DFT results

CoPtGeSi in P2₁/m, No. 11
functional: DFT (r2SCAN)
V/N: 13.9 Å^3/atom

Pt2Al3 in P-3m1
functional: DFT-PBEsol
mass per unit volume: 9.862 g/cm^3
average nearest-neighbor distance: 2.514 Å
unit-cell edge length a: 4.202 Å
lattice parameter c: 5.187 Å
average nearest-neighbor distance at the 11-coordinate Pt site: 2.696 Å
experimental value: a = 4.208, c = 5.172 Å (Ni2Al3 type); Pt2Al3 (phase not stated): density 9.862 g/cm³ (phase stable below 1794 K, X-ray)